## Bi2SSe2, neutral Se vacancy (3-fold site) in a sheet, 35-atom cell
WC results
remark: doubtful
electron affinity: 5.04 eV

## Heusler HfCo2Ga, neutral Hf vacancy, 32-atom cell
HSE06 results
remark: doubtful
density of states within about 0.4 eV of the Fermi energy: 0.457 states/eV per atom
spin polarisation of the electronic states near the Fermi level: -19.60 %
total magnetic moment per cell: 20.71 μ_B
highest spin magnetic moment among all atomic sites: 1.749 μ_B

## Ti3Ru (Fm-3m, cubic), W on the Ti site (next to 4 Ru and 4 Ti), 1 in 24
r2SCAN+rVV10 results
ΔE_sub: 0.79 eV

## In2SnSe (I-42d, tetragonal), (110)-oriented surface, 9.0 Å film
SCAN results
ionization potential: 4.66 eV

## CoSn2 (I4/mcm, tetragonal), Ta on the Sn site, 1 in 16
TM results
remark: doubtful: it includes the strain energy of another functional's geometry
ΔE_sub: 0.63 eV

## Mg2HfZn3, (101)-oriented film, about 12 Å thick ({310} on the underlying cubic axes)
PBEsol results
electron work function: 4.04 eV

## BaSrRu2Te2O12 (C2, monoclinic)
r2SCAN+rVV10 results
remark: doubtful
m_e*: 3.39 m_e

## AgIn2AsSe2 (I-4m2, tetragonal)
PBEsol results
bulk modulus B_0: 54 GPa

## Ni5As (C2/m, monoclinic)
PBEsol results
lowest Γ-point phonon frequency excluding acoustic modes (imaginary reported as negative): 85.56 cm^-1

## HfPtSi2 (Pmn21, orthorhombic), (010)-oriented surface, 11.4 Å film
r2SCAN+rVV10 results
remark: doubtful: it includes the strain energy of another functional's geometry
γ_surf: 2.07 J/m2

## CaLa2Te3 (P-3m1, trigonal)
PET-OMAD-S (machine-learned potential) results
bulk modulus B_0: 48 GPa

## BeZn4S5 (R3m), (11-20) surface, 5.6 Å film
PBEsol results
ionization potential: 6.11 eV

## Ti3NbCo8 (Cm), neutral Co vacancy (site 1 of 4), 36-atom cell
SOGGA11 results
density of states within about 0.4 eV of the Fermi energy: 1.426 states/eV per atom

## Ru2Co2NiAl5, (11-20)-oriented film, about 8 Å thick (on the ordered crystal's own axes), with Cu for the outermost Al
HISS results
calculated band gap: 0.00 eV

## BeCdHgTe3 (Cm, monoclinic), neutral Be vacancy, 36-atom cell, from the pure elements
PBEsol results
E_form: 1.51 eV

## NbMoS3Se (Pm)
LDA results
remark: doubtful: it includes the strain energy of another functional's geometry
formation energy: -1.04 eV atom⁻¹

## RaPdO2 (Cmcm, orthorhombic), N on the O site, 1 in 16
PBEsol results
ΔE_sub: 3.25 eV

## 1T-Ta2CS2
rVV10 results
density of states within about 0.2 eV of the Fermi energy: 0.266 states/eV per atom

## CaMgAg4 (F-43m, cubic), Cd on the Mg site, 1 in 4
PBEsol results
ΔE_sub: 0.09 eV

## D019 Fe3Ga (P63/mmc, hexagonal)
HSE06 results
density of states within about 0.4 eV of the Fermi energy: 0.370 states/eV per atom
spin polarisation of the electronic states near the Fermi level: -33.02 %
highest spin magnetic moment among all atomic sites: 3.095 μ_B
experiment: Fe3Ga (Fm-3m): ordered moment 1.5 μB (for Fe, 298 K, site A)

## Ti5WGe2Si2 (Cmmm, orthorhombic), (100)-oriented surface, 3.5 Å film
r2SCAN results
calculated band gap: 0.00 eV

## WCo3Al2 (P4/mmm, tetragonal), (110)-oriented surface, 7.7 Å film
HSE06 results
remark: doubtful: it includes the strain energy of another functional's geometry
γ_surf: 2.92 J/m2

## CaSbO4 (P-1, triclinic), F on the O site (site 2 of 4), 1 in 16
PBEsol+D3 results
total magnetic moment per cell: 1 μ_B
highest spin magnetic moment among all atomic sites: 0.272 μ_B

## Ca3Mg4La (P4/mmm)
PBEsol results
cell volume per atom: 30.2 Å^3/atom